Calculated properties

LAK on r2SCAN geometries gives a Ga atom (bonded to 4 O; 3.56 Å from the defect) at interstitial H (charge +1; as a hydroxyl; nearest metals Ga at 2.3 Å, Zn at 2.5 Å, Zn at 2.6 Å, Ga at 2.6 Å and Zn at 2.8 Å) in amorphous InGaZnO4 cooled from the melt at 270 K/ps (remark: such values missed their lab check; a learned potential made the glass; includes a lasting rearrangement of the glass) a gallium-71 quadrupolar coupling C_Q of 19.4 MHz.